AlSb in No. 194 (biaxial ε∥ = +1%, (0001) plane) was studied in HSEsol, where its density of states within about 0.2 eV of the Fermi level equals 0.262 states/eV per atom, its mean Fermi velocity equals 8.947 10⁵ m/s and its mean in-plane stress, positive in tension equals 1.183 GPa.
Pd3InSnBi in No. 146 was studied in DFT-LDA, where its density of states within about 0.2 eV of the Fermi level equals 0.391 states/eV per atom.
ordered Hf0.5Zr0.5Se1.5Te0.5 in No. 156 (biaxial ε∥ = -1%, (0001) plane) was studied in LDA+SOC, where its density of states within about 0.2 eV of the Fermi level equals 0.213 states/eV per atom.
Within r2SCAN meta-GGA, Au2CuIn2Sn in No. 160 is found to have a density of states within about 0.2 eV of the Fermi level of 0.341 states/eV per atom.
Within HSE06 hybrid DFT, Ta2Mo2CN in P-3m1 is found to have a density of states within about 0.2 eV of the Fermi level of 0.412 states/eV per atom, a shear modulus (Hill average) of 126.4 GPa, a Young's modulus (Hill average) of 330.6 GPa, an elastic constant C11 of 453.2 GPa, an elastic constant C12 of 176.5 GPa and an elastic constant C13 of 211.3 GPa.
NiGaSn in No. 216 was studied in WC, where its density of states within about 0.2 eV of the Fermi level equals 0.369 states/eV per atom and its mean Fermi velocity equals 8.869 10⁵ m/s.
Au4AgIn in No. 12 was studied in DFT-LDA, where its density of states within about 0.2 eV of the Fermi level equals 0.318 states/eV per atom.
MgPd2Ag in Fm-3m was studied in DFT (PBEsol), where its density of states within about 0.2 eV of the Fermi level equals 0.198 states/eV per atom, its mean Fermi velocity equals 9.436 10⁵ m/s, its shear modulus (Hill average) equals 28.31 GPa, its Young's modulus (Hill average) equals 79.24 GPa, its elastic constant C11 equals 136.1 GPa and its elastic constant C12 equals 129.0 GPa.